First-principles data

Compound & Case & Theory & Remark & Binding energy (positive if bound) relative to 2 separate atoms of interstitial F 5.2 Å into the amorphous Al2O3 (Fermi level at the VBM of SnO) [eV] & Binding energy (positive if bound) relative to 2 separate atoms of interstitial F 5.2 Å into the amorphous Al2O3 (Fermi level at mid-gap of SnO) [eV] & Binding energy (positive if bound) relative to 2 separate atoms of interstitial F 5.2 Å into the amorphous Al2O3 (Fermi level at the CBM of SnO) [eV] \\
\hline
an O vacancy with added 2 F near the interface of amorphous Al2O3 on SnO(001) & 1.1 Å into the amorphous Al2O3 from interface 1 & r2SCAN+rVV10 & one site in one model; not checked against measurements & 5.18 & 5.18 & 5.18 \\